Simulation summary

| Compound | Symmetry | Method | Remark | Result |
|---|---|---|---|---|
| PdNiYb2Sb2 | P-4m2 | mBEEF | doubtful | V/N 21.9 Å³/atom |
| GaAl2Zn3Au3Zr3 | P-1 | PET-OMat-S (machine-learned potential) | - | ΔEf -0.45 eV/atom |
| GaInCd2Pt4 | P4/mmm | PBEsol | - | density of states within about 0.4 eV of the Fermi energy 0.319 states/eV per atom |
| Cd2Pb2S3Se | P4/mmm | r2SCAN | - | density of states within about 0.2 eV of the Fermi energy 0.098 states/eV per atom |